First-principles data

GGA-PBEsol predicts that the (010) surface of Y6AsSb5 (C2/m) (19.3 Å film) has a DOS within ~0.2 eV of EF of 0.213 states/eV per atom. GGA-PBEsol gives a Mo-for-Al substitution (Mo_{Al}) in FeSi-type PtAl (1/16 substitution) (remark: doubtful) a total magnetic moment per cell of 0.316 Bohr magnetons. HSE03 gives a neutral vacancy on the Nb sublattice (V_{Nb}) (site 1 of 3) in Nb5C2 (P-1) (28-atom supercell) a DOS within ~0.4 eV of EF of 0.554 states/eV per atom. GGA-PBEsol predicts that Pb substituting for Zr in ZrTi2N3 (P-3m1) (1 in 8) has a DOS within ~0.4 eV of EF of 0.383 states/eV per atom. HSE predicts that Li6AsSb (P-6m2) has a computed min. direct gap of 2.248 eV. GGA-PBEsol predicts that the (110) AcSCl surface (F-43m) (22.1-Å-thick slab) has an electron affinity χ of 1.92 eV. GGA-PBEsol gives the (010) TiMnSb surface (Pnma) (5.7-Å-thick slab) (remark: doubtful) a net magnetization of 0.54 μB per atom. r²SCAN gives the (110) Ti2CrRh surface (P4/mmm) (10.6-Å-thick slab) a net magnetization of 0.45 μB per atom. GGA-PBEsol gives a neutral vacancy on the vanadium sublattice (v_{V}) (next to 2 S, 2 Se and 8 V) in V5Se2S2 (C2/m) (27-atom simulation cell, with respect to the elemental phases) a formation enthalpy of 1.83 eV. r²SCAN+rVV10 gives a neutral vacancy on the N sublattice (V_{N}) in Zr4InN (P2/m) (24-atom supercell) a DOS within ~0.4 eV of EF of 0.763 states/eV per atom. SevenNet-0 (machine-learned potential) predicts that the (10-10) surface of Sc3Pd2Ni (P-3m1) (11.8 Å film) has a surface energy σ of 1.12 J/m². PET-OMat-S (machine-learned potential) gives a neutral Cd vacancy (site 2 of 4) in Cd2ZnSSe2 (P3m1) (36-atom cell, from the pure elements) a formation enthalpy of 3.50 eV. HISS gives a sheet of In3Ga3SSe5 (Cm) (2 layers) (remark: doubtful) an E_vac − E_VBM of 6.38 eV. EAM (force field) predicts that TiTa5Ni2 (P-4m2) has a C44 of 16.08 GPa, an ω_max(Γ) of the simulation cell of 369.6 1/cm, a ν_VRH of 0.368, a polycrystalline longitudinal sound velocity of 3.660 km/s, a transverse sound velocity vt of the polycrystalline aggregate of 1.672 km/s and an elastic Debye temperature θD of 220.4 K. r²SCAN predicts that the (11-20) ZrV3C4 surface (R-3m) (4.5-Å-thick slab) has a surface energy σ of 3.14 J/m². r²SCAN+SOC gives a neutral vacancy on the Au sublattice (V_{Au}) (site 2 of 2) in TaAu4 (C2/m) (30-site supercell, μ_Au at the Au-rich limit) (remark: doubtful: it includes the strain energy of another functional's geometry) a formation enthalpy of 0.62 eV.